In4PAsSb2 in P-4m2, no. 115, As_P× center, 32-site supercell, all Δμ = 0 relative to the elemental phases
functional: PBEsol+D3
remark: doubtful: it includes the strain energy of another functional's geometry
formation enthalpy: -0.17 eV

Ti2Mo2S7Te in P3m1, no. 156, Mo_Ti× center (6-fold site), 36-site supercell, all Δμ = 0 relative to the elemental phases
functional: MACE-MPA-0 (machine-learned potential)
remark: doubtful: it includes the strain energy of another functional's geometry
formation enthalpy: 0.57 eV

Nb4Cr4CN3 in Amm2, no. 38, O_i× center, 24-site supercell, all Δμ = 0 relative to the elemental phases
functional: r²SCAN
formation enthalpy: 1.91 eV

TiTa in P4/mmm, neutral Ta vacancy (14-fold site), 32-atom cell, Ti-rich
functional: GGA-PBEsol
formation enthalpy: 2.22 eV